{"formula": "Ni₉SiSb₂", "sg": "P4/mmm", "xc": "r2SCAN", "lattice parameter along the a axis [Å]": 3.631, "unit-cell edge length c [Å]": 10.79}
{"formula": "Zr₆InSb", "sg": "Pm3̄", "xc": "r2SCAN", "lattice parameter along the a axis [Å]": 5.636, "mass density [g/cm3]": 7.273, "avg. NN distance r_NN [Å]": 2.884, "mean interatomic distance between antimony and its 12 nearest neighbouring atoms [Å]": 3.155}